Simulation summary

YCu2Sn2 [P4/nmm], -2% biaxial strain in the (001) plane by r2SCAN+D3(BJ)-ATM (remark: doubtful) -> total energy per atom referenced to zero strain 6.617 meV per atom
VHf₂NbO₈ [No. 35] by HSE06 -> net spin moment 0.2 Bohr magnetons per atom
P₂SeS₂O₂ [No. 15] by r2SCAN+D3(BJ) -> E_form -0.2 eV atom⁻¹
Fe₃C [No. 182], (0001) in-plane biaxial strain of -2.25% by MS0 -> calculated energy gap 0.0 eV; vs observed: unstrained Fe3C (Pnma): band gap 0 eV (a metal, no gap)
Hf₄SnS₇Se₃ [No. 156], +2.4% [112̄0] uniaxial strain, lateral dimensions fixed by PET-OMat-S+D3(BJ) (machine-learned potential) -> total energy per atom referenced to zero strain 5.197 meV per atom, uniaxial stress (tension positive) 2.998 GPa
MoPt₂ [No. 71], pressure: 12 GPa by rev-vdW-DF2 -> DOS near E_F (about ±0.2 eV) 0.582 states/eV per atom, mean Fermi velocity ⟨v_F⟩ 5.603 10⁵ m/s
PuCl₃ [No. 194] by PBEsol -> E_form -1.9 eV atom⁻¹; vs observed: PuCl3 (P63/m): formation enthalpy -230 kcal/mol (298 K)
Zr₆MoWN₁₂ [No. 8], uniaxially strained by +1.5% along [010] by PBEsol -> effective mass of electrons 0.89 m0